- O vacancy with added F near the amorphous SiO₂/amorphous InGaZnO₄ interface (model 2), a-SiO₂ side of interface 1, d = 0.4 Å: TASK (remark: one site in one model; a metastable level in HSE06; the same calculation in HSE06 missed its lab check) transition level above valence band of amorphous InGaZnO4 (0/-1) 1.70 eV
- an O vacancy with added N near the interface of amorphous Al2O3 on amorphous InGaZnO4, 0.4 Å into the amorphous Al2O3 from interface 2: TASK (remark: one site in one model; a metastable level in HSE06; includes a wider rearrangement of the stack; the same calculation in HSE06 missed its lab check) transition level above valence band of amorphous InGaZnO4 (+3/+2) 0.92 eV, transition level above valence band of amorphous InGaZnO4 (+2/+1) 0.48 eV, transition level above valence band of amorphous InGaZnO4 (+1/0) 1.24 eV
- an O vacancy near the interface of amorphous HfO2 on amorphous InGaZnO4, 0.0 Å into the amorphous HfO2 from interface 1: r²SCAN (remark: one site in one model; one charge is only metastable; includes a wider rearrangement of the stack; a lower structure may be missing; the same calculation in HSE06 missed its lab check) transition level above valence band of amorphous InGaZnO4 (+2/+1) 4.11 eV, transition level above valence band of amorphous InGaZnO4 (+2/0) 2.54 eV